Simulation summary

According to DFT (LDA), trigonal Al₂GaBN₄ (P3m1) (remark: doubtful: it includes the strain energy of another functional's geometry) has a formation energy of -1.2 eV atom⁻¹. At the DFT-r2SCAN level, NiCu2Hg (P4/mmm) shows a formation energy of 0.1 eV atom⁻¹.